First-principles data

r²SCAN gives Zn2In2F7 (C2/m) a mean Zn Bader volume of 9.2 Å3, a mean In Bader volume of 18.9 Å3 and a mean F Bader volume of 13.1 Å3. r²SCAN gives Y₄Mg₃Cu (P4/mmm) a C11 of 77.5 GPa, a C12 of 34.2 GPa, a C13 of 39.7 GPa, a C33 of 56.9 GPa, a C44 of 38.1 GPa and a C66 of 36.9 GPa. r²SCAN gives SrPt₄Si₁₂ (Im3̄) a D(EF) of 0.52 per eV per atom. r²SCAN predicts that ZrCoSn (P6̄2m) has a normalized volume derivative of the magnetic moment, (V/M)(dM/dV) of 1.67 and a bulk modulus of 140 GPa.